crystal, symmetry, case, theory, remark, result
Y2ScRh3, Cmmm, "(010) surface, 14.1 Å film", vdW-DF3-opt1, doubtful: it includes the strain energy of another functional's geometry, surface energy 1.4 J/m²
NbPd₁₄Zn, "P4/mmm, #123", "cobalt-on-palladium substitution (Co_{Pd}) (site 1 of 5), 1-in-28 replacement", r2SCAN, -, density of states within about 0.4 eV of the Fermi level 0.895 states/eV per atom; spin polarisation near the Fermi level -5.54 %; net spin moment of the cell 3.435 μB; largest spin moment on one atom 2.459 μB
TaPt, "P4/nmm, #129", -, TM, -, density of states within about 0.4 eV of the Fermi level 0.490 states/eV per atom
CsRb₂Ag₃P₂, "R3̄m, #166", -, r2SCAN, -, electron effective mass 0.35 electron masses
V₂WB₆, "P6/mmm, #191", "neutral missing boron atom (Va_{B}), 27-atom host supercell", OFR2, -, density of states within about 0.4 eV of the Fermi level 0.389 states/eV per atom
M-YTaO4, C2/c, "Mo substituting for Ta, 12.5% Mo", PBEsol, -, net spin moment of the cell 1 μB; largest spin moment on one atom 0.508 μB
VRuAg₂, "P4/nmm, #129", -, PBEsol, -, formation energy 0.0 eV per atom
CuPbAsO₄, "P1̄, #2", "neutral oxygen self-interstitial (Oᵢ), 28-atom host supercell", GW (G0W0@r2SCAN), -, computed gap between filled and empty levels 2.243 eV